HSE06 run on barium cobalt fluoride (BaCo2F6) in #225 finished: maximum magnetic moment on an individual atom = 2.64 μ_B, net magnetization = 0.00 T